Computed values

crystal  space group  case  theory  remark  result  observed
Be2GeO7Pr2 (101) surface  No. 113  top layer Pr, then 2 O, from the bulk band edges  HSE  4f levels left out  E_vac − E_CBM 0.78 eV  -
vanadium pentoxide (011) surface  No. 62  top layer O, then V, from the bulk band edges  HSE  -  E_vac − E_CBM 6.01 eV  V2O5 (Pmmn): electron affinity = 6.46 eV
As5Co5Ta4  No. 82  arsenic monovacancy (V_{As}), 2c site (0, 0.5, 0.25)  r2SCAN with HSE06 band edges  further charges may be stable  E_ZPL (hole capture, initial charge 0) 1.18 eV; E_rel (h⁺ capture at q = 0) 0.08 eV; photoluminescence peak energy for radiative recombination of a valence-band hole with the defect in charge state 0 1.11 eV; emission bandwidth at 300 K for hole capture by a center of charge 0 0.15 eV  -
MoO3  Pna21  (110) surface, ending in half a plane of O over half a plane of O and Mo2O3, from the bulk band edges  HSE  -  E_vac − E_CBM 5.70 eV  MoO3 (Pnma): electron affinity = 6.4 eV
Ca4O9Ta2 (10-3) surface  No. 14  top layer Ca2Ta2O5, then O, from the bulk band edges  HSE  -  valence band maximum below the vacuum level 7.24 eV  -
titanium dioxide(B)  -  titanium monovacancy (V_{Ti}), atomic position 4i: 0.19, 0, 0.78  r2SCAN with HSE06 band edges  -  N_unpaired (q = +2) 0.00; N_unpaired (q = +1) 1; N_unpaired (q = 0) 2; N_unpaired (q = -1) 1; N_unpaired (q = -2) 0.00; N_unpaired (q = -4) 0.00  -
2H-SnS2  P-3m1  self-trapped hole  r2SCAN+rVV10  no self-trapped carrier was found  polaron stabilization energy 0.00 eV  -
Aurivillius-phase Bi2O9W2  No. 60  hole trapped by its own lattice distortion  r²SCAN  -  polaron stabilization energy 0.37 eV; trap level above the valence band edge 1.06 eV; lattice deformation energy 0.69 eV; hopping barrier 0.10 eV  -
orthorhombic thallium iodide (010) surface  -  top layer Tl, then I  r2SCAN+rVV10  -  outward displacement of the outermost Tl atoms relative to the slab centre -0.07 angstrom  -
rhenium dioxide trifluoride (10-4) surface  No. 14  top layer O0.5F0.5 (out of ReO2F2), then Re0.5O0.5F0.5 (out of ReO2F2), a half layer of F, a half layer of F, Re0.5O1.5F1.5 (out of ReO2F2), ReO1.5F1.5 (out of ReO2F2) and F, from the bulk band edges  HSE  -  valence band maximum below the vacuum level 10.38 eV  -
gray selenium  -  substitutional antimony (Sb_{Se})  r2SCAN+rVV10 with HSE06 band edges  further charges may be stable  N_unpaired (q = 0) 1; N_unpaired (q = -1) 0.00  -
Ti3Al0.5Ga0.5  No. 194  random-alloy phase  r²SCAN  -  ΔHf -0.32 eV atom⁻¹  -
Ga5P3Se3  No. 25  phosphorus antisite on the gallium site (P_{Ga}), 1a (0, 0, 0)  r2SCAN with HSE06 band edges  further charges may be stable  N_unpaired (q = +1) 1; N_unpaired (q = 0) 0.00; N_unpaired (q = -1) 1; N_unpaired (q = -2) 0.00  -
Ca5SeS4  C2/m  N on S's site, site 4i at 0.2 0 0.3  r2SCAN with HSE06 band edges  -  ZPL (e⁻ capture at q = 0) 2.06 eV; Franck–Condon relaxation energy on electron trapping by the 0 charge state 0.77 eV; average vibrational quantum for electron capture by a centre of charge 0 27 meV; S (Huang–Rhys, lower bound) for e⁻ capture at q = 0 28.3; classical barrier for nonradiative electron capture in the 0 charge state 0.53 eV; peak photon energy emitted if electron capture by the 0 charge state is radiative 1.28 eV  -
HfO4V (110) surface  No. 109  top layer O, then O and HfV  r2SCAN+U  -  outward displacement of the outermost O atoms relative to the slab centre -0.04 angstrom  -
H4Rb2Zn  No. 62  strontium on the rubidium site (Sr_{Rb}), equilibrated with the material's decomposition phases, lattice site 4c (0.02, 0.25, 0.18)  r2SCAN with HSE06 band edges  -  defect formation energy ΔHD,q (q = +1, EF = EV) -1.82 eV; defect formation energy ΔHD,q (q = -1, EF = EV) 7.78 eV  -